Calculated properties

* Cd2SSe [P-4m2]: SCAN (remark: doubtful: it includes the strain energy of another functional's geometry) formation energy per atom -0.74 eV per atom
* ordered Hg0.8Zn0.2Se0.4Te0.6 [R3m]: LDA formation energy per atom -0.19 eV per atom
* MgAs2 [I4122]: r2SCAN (remark: without LO-TO splitting) highest phonon wavenumber at q = 0 (without LO–TO splitting) 288 cm⁻¹
* ZnAg2SiS3Se [Cm]: r2SCAN volume per atom 21.5 Å³/atom
* ordered W0.75Mo0.25S0.75Se1.25 [P3m1], P = 4.5 GPa: PET-MAD-S 1.6+D3(BJ) (machine-learned potential) volume per atom 18.1 Å³/atom
* MgLiRbS2 [I-4m2]: LDA formation energy per atom -1.48 eV per atom
* Al2CuAgTe4 [I-4], +1% biaxial strain parallel to (100): r2SCAN (remark: without LO-TO splitting) highest phonon wavenumber at q = 0 (without LO–TO splitting) 317 cm⁻¹
* Ge6STe5 [P-3m1]: HISS+SOC theoretical band gap 0.35 eV